r²SCAN predicts that Si_Ge at the NiGe(010)/Ge(001) interface (0.78 x 10^14 cm^-2) (remark: an idealized interface; this method failed its lab check) has an energy of segregation from the germanium interior to the interface of -0.39 eV and an E_seg (relative to bulk NiGe) of -0.01 eV.
r2SCAN+rVV10 with HSE06 band edges predicts that WSi2N4 on GaTe has an electron barrier from the bottom layer into the top layer of 0.540 eV.
HSE06 + SOC gives the InAlP (In fraction 0.75)/InGaP (In fraction 0.9375) heterojunction (substrate: GaAs0.625Sb0.375(001)) an electron barrier from the first layer into the second layer of -0.337 eV, a hole barrier from the first layer into the second layer of -0.127 eV, a theoretical energy gap of the first layer of 1.885 eV and a theoretical energy gap of the second layer of 1.421 eV.
r2SCAN+rVV10 gives Ge2As2Te5(0001) with a BiPO4(0001) overlayer a work of separation W_sep of 0.32 J/m2, a d_min (film–substrate) of 2.85 angstrom and a dipole-induced potential shift at the interface of 0.62 eV.
r2SCAN+rVV10 predicts that CuAu(101)/TaN-terminated Ta2N(−12−11) has a work of separation W_sep of 3.10 J/m2, an adhesion work (no more than twice the surface energy of the metal) of 2.81 J/m2, a contact angle θ of 0 degrees and an interface distance d_int of 2.21 angstrom.
r2SCAN+rVV10 with HSE06 band edges gives R-3c GaBO3(10-11) on P63/mmc Na3P(10-10) a hole barrier from the film into the substrate of -4.47 eV and an electron barrier from the substrate into the film of 0.68 eV.
r2SCAN+rVV10 predicts that RbH(100) with a ThNi2(10-11) overlayer has a d_min (film–substrate) of 1.60 angstrom and a dipole-induced potential shift at the interface of 2.91 eV.
r²SCAN gives a ZrCr2/diamond(001) Schottky junction an interface energy of 2.89 J/m2.
r²SCAN predicts that the amorphous-SiO2/mostly crystalline HfO2 interface with an oxide layer of Lu and P in a 75:25 ratio (remark: a learned potential made the glass) has a ΔV_th of -0.301 V, an added thickness of 2.858 angstrom and an energy relative to the crystalline oxide, normalised per cation of -0.124 eV.
r2SCAN+rVV10 gives ScAl3(100) with a TaRu(101) overlayer a work of separation W_sep of 3.71 J/m2, a d_min (film–substrate) of 2.48 angstrom and an interfacial contact potential of 0.23 eV.
r2SCAN+rVV10 predicts that SrS2(001) with a CoGe(001) overlayer (remark: this method failed a lab check: work of separation) has a work of separation W_sep of 2.34 J/m2.
HSE06 + SOC gives the SiGe (Ge fraction 0.3125)/SiGe (Ge fraction 0.15625) heterojunction (substrate: Si0.5Ge0.5(001)) an electron barrier from the first layer into the second layer of -0.125 eV, a hole barrier from the first layer into the second layer of 0.081 eV, a theoretical energy gap of the first layer of 0.893 eV and a theoretical energy gap of the second layer of 0.849 eV.